{"formula": "HfO2 (amorphous, bare surface)", "case": "reaction [C6H5N]H* + HfCl4 → [C6H5N]HfCl3* + HCl at a full inhibitor layer of aniline (bound by aniline → C6H6N* + H*; 1.7 per nm²), less one molecule per cell,, at a gas pressure of 10 Pa, in a 1.19 nm² simulation cell", "xc": "transition-state theory on HSE06-D3(BJ)//r²SCAN+rVV10", "remark": "not checked against measurements; from a constrained structure, not a true saddle; one patch of a glass that a learned potential made; the reference layer relaxed to a lower form; the true top may be higher; with estimated vibrations", "log10(net TOF / s⁻¹) at 150 °C, without competing reactions": -10.1, "log10(net TOF / s⁻¹) at 250 °C, without competing reactions": -5.7, "log10(net TOF / s⁻¹) at 350 °C, without competing reactions": -2.7}